Simulation summary

Task: estimate the OFR2 result for NiRhYLa (Amm2).
Answer: density of states within about 0.2 eV of the Fermi level 0.639 states/eV per atom and mean Fermi velocity 4.014 10⁵ m/s

Task: estimate the HSE06 hybrid DFT result for Rh2Cr (Immm) (remark: not the ground state; doubtful).
Answer: density of states within about 0.2 eV of the Fermi level 0.777 states/eV per atom, mean Fermi velocity 4.835 10⁵ m/s, shear modulus (Hill average) 128.4 GPa, Young's modulus (Hill average) 335.2 GPa, Poisson's ratio (Hill average) 0.305 and longitudinal speed of sound in a polycrystal 6.409 km/s

Q: What does r2SCAN meta-GGA give for AgMoZr2 (P4/mmm)?
A: The volume is 19.4 Å³ per atom.

Q: What does DD-r2SCANH give for Rb3ClBr2 (P-3m1) (on the lattice of Cs3ClBr2)?
A: The calculated smallest direct gap is 7.456 eV.

Q: What does HISS give for MgRhN (P42/mmc)?
A: The density of states within about 0.4 eV of the Fermi level is 0.264 states/eV per atom.

Q: What does SevenNet-l3i5 (machine-learned potential) give for Ga2CuAuSe4 (I-4) (remark: without LO-TO splitting)?
A: The highest zone-center phonon frequency is 215 cm⁻¹.

Task: estimate the DFT (PBEsol) result for InSnRbBr4Cl2 (C2) (-2.4% biaxial strain in the (001) plane, other dimensions held).
Answer: calculated band gap 1.95 eV

Task: estimate the EV93 result for InAgCuTlCl6 (R3) (remark: doubtful).
Answer: hole mass (harmonic mean over directions) 3.111 m_e

Task: estimate the PET-OMat-S (machine-learned potential) result for ZnScAl2 (F-43m) (remark: without LO-TO splitting).
Answer: highest zone-center phonon frequency 266 cm⁻¹

Q: What does DFT-LDA give for TiCoGe (P-62m) (-3.6% uniaxial strain along [11-20], other dimensions held)?
A: The net magnetic moment is 0.00 μB per atom.

Q: What does SG4 give for NbSnS2Se2 (P-3m1) (-2.4% biaxial strain in the (0001) plane)?
A: The calculated band gap is 0.00 eV.

Q: What does PET-OMat-S (machine-learned potential) give for Ba2Ag6AlGa3 (P-6m2)?
A: The elastic constant C44 is 22.83 GPa, the Poisson's ratio (Hill average) is 0.334, the longitudinal speed of sound in a polycrystal is 3.321 km/s, the transverse speed of sound in a polycrystal is 1.657 km/s and the elastic Debye temperature is 196.1 K.

Q: What does DFT (PBEsol) give for AlInCu2Te4 (I-4)?
A: The calculated band gap is 0.53 eV.

Q: What does GFN1-xTB (tight binding) give for MoNb3S8 (R3m) (+3% biaxial strain in the (0001) plane)?
A: The calculated band gap is 0.00 eV.

Task: estimate the DFT-LDA result for SnSe (tin monoselenide) (P3m1) (-2.4% biaxial strain in the (0001) plane) (remark: doubtful: it relaxed to a cell whose proportions differ from the given one's by over 8%).
Answer: lowest optical phonon at the zone centre (negative if imaginary) 142.1 cm⁻¹

Task: estimate the PET-OMat-S (machine-learned potential) result for CdMn3Te4 (P-43m) (remark: not the ground state).
Answer: formation energy -0.19 eV per atom

Q: What does PET-OMAD-S (machine-learned potential) give for AlCsSe2 (C2/c)?
A: The volume is 33.2 Å³ per atom.

Q: What does optB88-vdW+U give for Mn2Gd2Si5Ge (Amm2)?
A: The density of states within about 0.2 eV of the Fermi level is 0.545 states/eV per atom, the spin polarisation near the Fermi level is -5.97 % and the largest spin moment on one atom is 6.888 μB.

Task: estimate the MACE-MPA-0 (machine-learned potential) result for Al4Co6NbTa (I4/mmm) (-0.75% biaxial strain in the (001) plane).
Answer: volume 12.5 Å³ per atom

Q: What does vdW-DF-cx give for Cu2TiY (P4/mmm) (on the lattice of YTiRu2)?
A: The density of states within about 0.2 eV of the Fermi level is 1.084 states/eV per atom, the mean Fermi velocity is 2.567 10⁵ m/s, the spin polarisation near the Fermi level is 29.23 % and the largest spin moment on one atom is 0.369 μB.

Task: estimate the PET-OMAD-S (machine-learned potential) result for Ga3In3PAs5 (Pmm2) (remark: without LO-TO splitting).
Answer: highest zone-center phonon frequency 319 cm⁻¹

Q: What does DFT-LDA give for Zr2N2Se (P63/mmc) (+0.5% biaxial strain in the (0001) plane)?
A: The calculated band gap is 0.28 eV.

Task: estimate the r2SCAN meta-GGA result for CuLaTe (P-6m2) (on the lattice of LaPdTe).
Answer: density of states within about 0.2 eV of the Fermi level 0.234 states/eV per atom, mean Fermi velocity 3.635 10⁵ m/s, Drude plasma energy (mean over directions) 1.789 eV, Drude plasma energy (in the basal plane) 1.852 eV, Drude plasma energy (along c) 1.656 eV and resistivity times mean free path, ρλ (mean over directions) 68.89 10⁻¹⁶ Ω m²

Q: What does mBJ give for ZnMgSe2 (P-4m2) (+1.5% biaxial strain in the (001) plane)?
A: The calculated band gap is 3.16 eV.